DFT results

monoclinic HfO₂, Sr–vacancy defect pair (Sr_{Hf}–Vac_{O}), charge +1, spin 1/2, on the O site with 3 Hf at a mean 2.08 Å, about C1 symmetry, nucleus: O with 3 Hf at 2.04 to 2.20 Å, 2.97 Å from the atom with the most spin by DFT-HSE06 (remark: this charge is never the stable one) → ¹⁷O principal hyperfine coupling constant (smallest in magnitude) 0.29 MHz, intermediate-magnitude principal value of the ¹⁷O hyperfine tensor 0.60 MHz, ¹⁷O A-tensor eigenvalue of largest magnitude -9.57 MHz, core-polarization contribution to the ¹⁷O isotropic hyperfine coupling constant 2.71 MHz